DFT results

## half-Heusler GaLiSi
r2SCAN results
E_form: -0.2 eV/atom

## Co3Cu2O8 (space group C2/m, #12)
r2SCAN results
calculated band gap: 0.0 eV

## MnZn3S4 (space group P3m1, #156)
r2SCAN results
largest atom-resolved magnetic moment: 4.10 μB
magnetization: 0.00 T
energy advantage of parallel spin alignment over the best alternative arrangement: -132 meV per magnetic atom

## FeNBr2 (space group C2, #5)
r²SCAN+U+rVV10 results
E_form: -0.6 eV/atom

## Rb2FeBr5 (space group I4mm)
r²SCAN+rVV10 results
density: 3.74 g cm⁻³
atomization energy per atom: 3.11 eV/atom

## Sn5Li2 (space group P4/mbm, #127)
r2SCAN results
E_form: -0.2 eV/atom

## Hf2S (space group P63/mmc, #194), no spin
HSE06+D3 results
E_form: -1.3 eV/atom

## 4H hexagonal perovskite CrBaO3
r²SCAN+U results
E_form: -2.6 eV/atom

## VO2H (space group Pmn21, #31)
r²SCAN+U+rVV10 results
V/N: 8 Å³/atom

## Cr9PdK2S16 (space group P-1, #2)
r2SCAN results
total magnetic moment per atom: 0.0 μ_B/atom

## Co2GdB2 (space group I4/mmm, #139)
PBE results
density: 8.13 g cm⁻³
formation energy ΔE_cp relative to the most competing phases: -60 meV atom⁻¹
atomization energy per atom: 5.79 eV/atom
electronic density of states at the Fermi level N(E_F): 0.30 per eV per atom

## Sr2PbF6 (space group P-3m1)
r2SCAN results
calculated band gap: 5.2 eV

## Pr2CaO4 (space group Pbam, #55)
r2SCAN results
density: 5.90 g cm⁻³
formation energy ΔE_cp relative to the most competing phases: 72 meV atom⁻¹

## W2VNaO8 (space group P2/c, #13)
r²SCAN+U results
B_0: 102 GPa

## MoCrRb2Cl6 (space group C2/c, #15)
r²SCAN+U+rVV10 results
V/N: 27 Å³/atom

## PdLi (space group P-6m2, #187)
r2SCAN results
density: 6.86 g cm⁻³
atomization energy per atom: 3.25 eV/atom
electronic density of states at the Fermi level N(E_F): 0.27 per eV per atom

## chalcopyrite BeGeAs2
r2SCAN results
total magnetic moment per atom: 0.0 μ_B/atom

## Cu2YBS4 (space group I-42m, #121)
HSE06 results
calculated band gap: 1.0 eV

## Cs2SnCl4 (space group I4/mmm)
HSEsol results
E_form: -1.7 eV/atom

## RbSbS2 (space group C2/c, #15)
r2SCAN results
total magnetic moment per atom: 0.0 μ_B/atom

## PtLuI (space group R-3m, #166)
r²SCAN+D3 results
density: 9.86 g cm⁻³
formation energy ΔE_cp relative to the most competing phases: 209 meV atom⁻¹

## SnCdNa2Se4 (space group I-42m, #121)
r²SCAN+rVV10 results
calculated band gap: 1.3 eV

## WTl3O3F3 (space group Cm, #8)
r²SCAN+rVV10 results
V/N: 18 Å³/atom

## RuCoSr2O6 (space group I4/m, #87)
r2SCAN results
calculated band gap: 0.5 eV

## half-Heusler NiLuSb
r2SCAN results
E_form: -1.0 eV/atom

## Al2BaKSi2 (space group P-3m1, #164)
r2SCAN results
shear elastic modulus: 31 GPa
E: 74 GPa

## Ca2Ni3Zn14 (space group R-3m)
r2SCAN results
V/N: 15 Å³/atom

## FeNiS4 (space group P21/c, #14)
HSE06 results
calculated band gap: 2.4 eV

## rutile TiO2
r²SCAN+rVV10 results
total magnetic moment per atom: 0.0 μ_B/atom

## Th2CI2 (space group P-3m1, #164)
r²SCAN+rVV10 results
density: 8.28 g cm⁻³
atomization energy per atom: 5.76 eV/atom
electronic density of states at the Fermi level N(E_F): 0.168 per eV per atom

## TiFe2Co3O8 (space group R-3m, #166)
r²SCAN+U results
V/N: 11 Å³/atom

## TlMnAs (space group P4/nmm, #129), double counting: fixed, kelvin: 600
PBEsol+DMFT at 600 K with a fixed double counting, paramagnetic results
DMFT gap in the paramagnetic phase: 0.0 eV
maximum single-axis long-lived local moment of the paramagnetic phase from DMFT: 3.6 μB
largest single-axis instantaneous local moment from dynamical mean-field theory: 3.72 μB